Simulation summary

Crystal  Case  Theory  Remark  Mean BEC of Er [e]  Mean BEC of Hf [e]  Mean BEC of Zr [e]  Mean BEC of O [e]
monoclinic (P21/c) Hf0.5Zr0.5O2 with Er on 6.25% of the cation sites and compensating vacancies on 1.56% of the O sites  clamped to the polar phase's (111) plane at 0% biaxial strain, in its own lowest orientation, one quasi-random Hf15Zr15Er2O63 cell  r2SCAN+rVV10  the monoclinic phase is strongly distorted  3.91  5.19  5.28  -2.62